Calculated properties

| Compound | Symmetry | System | Method | Remark | Result |
|---|---|---|---|---|---|
| FeCoPdNi | P4mm | neutral missing Pd atom, 32-atom supercell, elemental reference states | DFT (r2SCAN) | doubtful: it includes the strain energy of another functional's geometry | formation energy 0.80 eV |
| BaPt<sub>4</sub>B<sub>4</sub> | I4/m | Ga-on-B substitution, 1 of 12 replaced | rev-vdW-DF2 | - | density of states within about 0.4 eV of the Fermi level 0.264 states/eV per atom |
| Hf<sub>2</sub>ZrTaS<sub>8</sub> | C2/m | - | r2SCAN+D3(BJ)-ATM | - | formation energy -1.70 eV/atom |
| LuCd | - | thin (110)-oriented layer, thickness ≈ 13 Å, Pd substituted for the outermost Cd | hybrid DFT (HSE06) | - | density of states within about 0.2 eV of the Fermi level 0.510 states/eV per atom |
| Ba<sub>2</sub>MgSn<sub>6</sub> | P-3m1 | (11-20)-oriented surface, 13.9 Å slab | v2-sregTM | - | density of states within about 0.2 eV of the Fermi level 0.428 states/eV per atom |
| Ti<sub>6</sub>CN<sub>2</sub>O<sub>3</sub> | P-1 | neutral missing Ti atom (next to 1 C, 2 N and 3 O), 36-atom supercell, elemental reference states | PET-OMAD-S (machine-learned potential) | - | formation energy 2.05 eV |
| Sc<sub>3</sub>CoZn<sub>2</sub> | P4/mmm | - | SevenNet-0 (machine-learned potential) | - | shear modulus (Hill average) 21.91 GPa; Young's modulus (Hill average) 60.40 GPa; elastic constant C11 116.3 GPa; elastic constant C12 73.56 GPa; elastic constant C13 69.03 GPa; elastic constant C33 96.80 GPa |
| okayamalite (Ca<sub>2</sub>B<sub>2</sub>SiO<sub>7</sub>) | - | Sr-on-Ca substitution, 1 of 8 replaced | hybrid DFT (HSE06) | - | lattice constant a 7.112 Å; lattice constant c 4.854 Å; mean distance from the doped site to its 8 nearest neighbours 2.503 Å; change in volume per atom 1.218 % |
| ZrTa<sub>5</sub>Mo<sub>6</sub> | C2/m | neutral Ta antisite on the Mo site (14-fold site), 24-atom supercell | DFT (PBEsol) | doubtful: it relaxed to a cell whose proportions differ from the given one's by over 8% | density of states within about 0.4 eV of the Fermi level 0.909 states/eV per atom |
| RbGeSbBr6 | P312 | - | DFT (PBEsol) | - | shear modulus (Hill average) 3.91 GPa; Young's modulus (Hill average) 10.51 GPa; elastic constant C11 22.71 GPa; elastic constant C12 14.08 GPa; elastic constant C13 8.84 GPa |
| SrAu<sub>2</sub>Ga<sub>2</sub> | P4/nmm | - | HSEsol | - | density of states within about 0.4 eV of the Fermi level 0.383 states/eV per atom |
| Zr<sub>5</sub>ScSn<sub>2</sub> | I4/mmm | - | PET-MAD-S 1.6 (machine-learned potential) | - | formation energy -0.45 eV/atom |